Simulation summary

* In₄NAs₃ (space group Cm): r2SCAN ⟨d_NN⟩ for In 2.324 angstrom
* In₅AgS₈ (space group P4̄2m): SCAN hole effective mass (harmonic mean over directions) 1.318 m_0
* scandium(III) selenide (space group R3̄c): PBEsol second-order elastic constant C33 113.1 GPa, second-order elastic constant C44 37.85 GPa, Poisson's ratio (Voigt–Reuss–Hill average) 0.318, longitudinal acoustic velocity (polycrystalline average) 4.898 km s⁻¹, aggregate shear-wave velocity V_S 2.533 km s⁻¹, Debye temperature Θ_D from the average sound velocity 294.6 K
* Li₂TeI₃Br₃ (space group Cm): SCAN theoretical bandgap 2.27 eV
* InTi₂Hf (space group P4/mmm): HSE06 DOS within ~0.2 eV of E_F 0.647 states/eV per atom
* Mo₂TiTaP₄ (space group Pmm2): r2SCAN theoretical bandgap 0.00 eV
* RbCuTe (space group P63/mmc): r2SCAN ΔH_f -0.70 eV per atom
* GaIn4P2As3 (space group Imm2): SevenNet-l3i5+D3(BJ) (machine-learned potential) (remark: without LO-TO splitting) top zone-centre optical mode 335 cm-1